First-principles data

Within DFT (r2SCAN), wurtzite GaN with B on 16.7% of the cation sites ((0001) film at +3% biaxial strain, one quasi-random Ga40B8N48 cell, uniform polarization reversal through the layered hexagonal structure) (remark: not checked against measurements) is found to have a switching barrier of 357.0 meV per formula unit and an energy of the reversed state relative to the start, with the dopants left in place of 7.9 meV per formula unit.
the intermediate in the aqueous cleavage of the Si-O bond of Si(OSiH3)2(SiH3)-OSiH3 (a cluster model of silicon's native oxide) by HF (3 further explicit waters, etchant at 1 mol/L, associative path; at this point: adduct) was studied in B3LYP-D4/C-PCM, where its Si-O distance (bond to the leaving group) equals 1.832 Å, its Si-F distance (new bond) equals 1.754 Å and its angle between the new bond and the bond to the leaving group equals 180 degrees.
an isolated Ar⁰–Y⁰ atom pair (lowest potential curve found, separated-atom asymptote set to zero) was studied in scalar-relativistic MP2 (remark: not checked against measurements), where its interaction energy (1.4 Å apart) equals 32.20 eV, its interaction energy (1.5 Å apart) equals 22.75 eV, its interaction energy (1.6 Å apart) equals 16.11 eV, its interaction energy (1.8 Å apart) equals 8.080 eV, its interaction energy (2 Å apart) equals 4.063 eV and its interaction energy (2.2 Å apart) equals 2.067 eV.
Within transition-state theory on rev-vdW-DF2//r²SCAN+rVV10, trimethylaluminium adsorbed on methylated amorphous SiO2 as a model for SiOCH, with 2.8 Si–CH3 nm⁻² and 1.4 OH nm⁻² (1.45 nm² slab cell, gas phase at 10 Pa) (remark: not checked against measurements; one patch of a glass that a learned potential made; the slab may have a lower form) is found to have a log10 of the equilibrium fractional coverage by the intact molecule, ignoring reactions (250 °C) of -6.3.
Within DFT (r2SCAN), the vacancy-mediated Zr self-diffusion jump in Zr2Si (space group No. 140) (3.53 Å hop along (0.18, -0.5, 0) in fractional coordinates) (remark: not checked against measurements; not relaxed in its magnetic state) is found to have an energy barrier of 3.06 eV.
Within rev-vdW-DF2, the reaction 7/3 AlH3(N(CH3)3)(g) + 1/4 [CuCl]4(g) → CuAl2(s) + 1/3 AlCl3(g) + 7/3 N(CH3)3(g) + 7/2 H2(g) (remark: this method missed its lab check, putting depositions too far uphill) is found to have an electronic reaction energy of -1.59 eV, a reaction free energy with each gas at 1 bar (200 °C) of -3.70 eV, a reaction free energy with each gas at 1 bar (300 °C) of -4.11 eV and a reaction free energy with each gas at 1 bar (400 °C) of -4.52 eV.
gaseous HfEt(NMe2)2 (name: bis(dimethylamido)(ethyl)hafnium) was studied in ωB97M-V//ωB97X-D3(BJ) (remark: not checked against measurements), where its vertical ionization energy equals 5.72 eV, its adiabatic ionization energy (the cation is rearranged) equals 5.26 eV and its vertical electron affinity equals 0.11 eV.
Ge–O bond cleavage in Ge(OH)3-OSi(OH)3 (a cluster model of SiGe oxide) by aqueous HF2⁻ (3 additional explicit water molecules, 1 M etchant, associative mechanism) was studied in B3LYP-D4/C-PCM (remark: this method missed its lab check), where its Gibbs energy rise at 25 °C (between the two points that set ωB97M-V's barrier) equals 28.3 kJ/mol.
Within scalar-relativistic r²SCAN, an isolated B⁰–W⁰ atom pair (in the lowest electronic state located) is found to have an energy of the next electron configuration found above the lowest (0.9 Å apart) of 0.59 eV, an energy of the next electron configuration found above the lowest (1.1 Å apart) of 0.90 eV, an energy of the next electron configuration found above the lowest (1.2 Å apart) of 0.19 eV, an energy of the next electron configuration found above the lowest (1.3 Å apart) of 0.26 eV, an energy of the next electron configuration found above the lowest (1.4 Å apart) of 0.33 eV and an energy of the next electron configuration found above the lowest (1.5 Å apart) of 0.57 eV.
electron-impact dissociative attachment of GaOBr gas forming GaO and Br⁻ was studied in B2GP-PLYP-D3(BJ)//ωB97X-D3(BJ) (remark: not checked against measurements), where its thermochemical threshold energy at 0 K equals 0.15 eV.
Within DD-r²SCAN, Cd on Hf's site in monoclinic HfO2 (space group P21/c) (net spin 1 μB at charge +1 and 0 μB at charge 0) (remark: the same atoms are lower as another defect; such values missed their lab check) is found to have a vertical emission energy if radiative (electron capture at charge +1) of 4.11 eV and a vertical photoionization energy (electron release from charge 0) of 6.57 eV.
substitutional S at a top-layer Si site of the Si-terminated Mo3Si(110) surface was studied in RPBE on rescaled rev-vdW-DF2 geometries (remark: the same calculation in rev-vdW-DF2 missed its lab check on pure metals), where its substitution energy (S taken from gaseous H2S minus H2, Si returned to solid Si) equals -0.50 eV and its segregation energy (from the like site 3.2 Å deep, negative if this site is favored) equals -3.31 eV.